Simulation summary

Co2ZrV2 (I4/mmm) by PET-OMat-S (machine-learned potential) => Voigt–Reuss–Hill shear modulus 34.95 GPa, Young's modulus (Voigt–Reuss–Hill average) 97.51 GPa, elastic constant C11 177.5 GPa, elastic constant C12 141.9 GPa, elastic constant C13 138.2 GPa, elastic constant C33 204.8 GPa
SrMgFeH6 (F-43m) by MACE-MPA-0+D3(BJ) (machine-learned potential) => Voigt–Reuss–Hill shear modulus 28.13 GPa, Young's modulus (Voigt–Reuss–Hill average) 73.95 GPa, elastic constant C11 135.7 GPa, elastic constant C12 31.87 GPa, elastic constant C44 18.19 GPa, ν_VRH 0.315
ordered Hg0.5Zn0.5S0.5Te0.5 (R3m) by SevenNet-0 (machine-learned potential) => Voigt–Reuss–Hill shear modulus 8.70 GPa, Young's modulus (Voigt–Reuss–Hill average) 24.37 GPa, elastic constant C11 50.82 GPa, elastic constant C12 31.15 GPa, elastic constant C13 33.03 GPa, elastic constant C33 77.16 GPa
Mn4Hg3Pd (Im-3m) by MACE-MPA-0 (machine-learned potential) => Voigt–Reuss–Hill shear modulus 26.38 GPa, Young's modulus (Voigt–Reuss–Hill average) 72.55 GPa, highest phonon frequency at q = 0 for the cell used in the calculation 196.5 1/cm, ν_VRH 0.375
BiSbSe2Te (R3m) by PET-OMat-S+D3(BJ) (machine-learned potential) => Voigt–Reuss–Hill shear modulus 16.40 GPa, Young's modulus (Voigt–Reuss–Hill average) 42.02 GPa, elastic constant C11 65.55 GPa, elastic constant C12 17.93 GPa, elastic constant C13 25.66 GPa, elastic constant C33 32.46 GPa
B2 ZrRh by MACE-MPA-0 (machine-learned potential) => Voigt–Reuss–Hill shear modulus 30.92 GPa, Young's modulus (Voigt–Reuss–Hill average) 87.16 GPa, elastic constant C11 190.8 GPa, elastic constant C12 144.8 GPa, elastic constant C44 37.71 GPa
Zn2GaSc3O8 (R-3m) by MACE-MPA-0 (machine-learned potential) => Voigt–Reuss–Hill shear modulus 70.01 GPa, Young's modulus (Voigt–Reuss–Hill average) 183.6 GPa, elastic constant C11 273.4 GPa, elastic constant C12 118.0 GPa, elastic constant C13 102.7 GPa, elastic constant C33 267.2 GPa
WNbC (P3m1) by PET-OMat-S (machine-learned potential) => Voigt–Reuss–Hill shear modulus 120.7 GPa, Young's modulus (Voigt–Reuss–Hill average) 312.0 GPa, elastic constant C11 435.2 GPa, elastic constant C12 130.6 GPa, elastic constant C13 173.3 GPa, elastic constant C33 436.2 GPa
Sr4P2O (I4/mmm), at the lattice parameters of Sr4As2O by DFT-PBE => Voigt–Reuss–Hill shear modulus 30.04 GPa, Young's modulus (Voigt–Reuss–Hill average) 72.51 GPa, elastic constant C11 96.67 GPa, elastic constant C12 12.60 GPa, elastic constant C13 18.94 GPa
LaZnNO (P4/nmm) by SevenNet-0+D3(BJ) (machine-learned potential) (remark: doubtful: the cell is unstable against strain in DFT) => Voigt–Reuss–Hill shear modulus 14.43 GPa, Young's modulus (Voigt–Reuss–Hill average) 40.51 GPa, elastic constant C11 124.0 GPa, elastic constant C12 39.93 GPa, elastic constant C13 41.88 GPa, elastic constant C33 138.8 GPa
BaPbZr2O6 (Pmm2) by DFT-PBEsol => Voigt–Reuss–Hill shear modulus 71.62 GPa, Young's modulus (Voigt–Reuss–Hill average) 184.4 GPa, ν_VRH 0.287, longitudinal wave speed cL in a polycrystal 5.814 km s⁻¹, polycrystalline transverse sound velocity 3.175 km s⁻¹
ordered GaSb0.25As0.75 (P-43m) by DFT-PBE (remark: doubtful) => Voigt–Reuss–Hill shear modulus 24.13 GPa, Young's modulus (Voigt–Reuss–Hill average) 63.46 GPa, elastic constant C11 84.30 GPa, elastic constant C12 43.51 GPa, elastic constant C44 27.01 GPa, ν_VRH 0.315
Ga2CS (R3m) by PET-MAD-S 1.6 (machine-learned potential) => Voigt–Reuss–Hill shear modulus 58.46 GPa, Young's modulus (Voigt–Reuss–Hill average) 145.2 GPa, elastic constant C11 223.0 GPa, elastic constant C12 60.80 GPa, elastic constant C13 35.10 GPa, elastic constant C33 154.0 GPa
LiFePO4 (R-3) by PET-OMat-S (machine-learned potential) (remark: not the ground state) => Voigt–Reuss–Hill shear modulus 22.03 GPa, Young's modulus (Voigt–Reuss–Hill average) 60.31 GPa, elastic constant C11 147.4 GPa, elastic constant C12 57.17 GPa, elastic constant C13 41.68 GPa, elastic constant C33 120.4 GPa
ZrNbCN (P3m1) by PET-OMat-S (machine-learned potential) => Voigt–Reuss–Hill shear modulus 127.3 GPa, Young's modulus (Voigt–Reuss–Hill average) 325.5 GPa, elastic constant C11 446.4 GPa, elastic constant C12 140.8 GPa, elastic constant C13 132.1 GPa, elastic constant C33 497.5 GPa
RuPtCu2Al8 (C2) by SevenNet-l3i5 (machine-learned potential) => Voigt–Reuss–Hill shear modulus 20.81 GPa, Young's modulus (Voigt–Reuss–Hill average) 58.84 GPa